First-principles data

Crystal, Symmetry, System, Functional, Remark, Defect formation energy [eV]
intermetallic AgGa6Sn, No. 123, "point defect Ga_{Ag}^{0}, 32-atom cell, chemical potentials of the pure elements", PET-MAD-S 1.6 (machine-learned potential), doubtful: it relaxed to a cell whose proportions differ from the given one's by over 8%, 0.22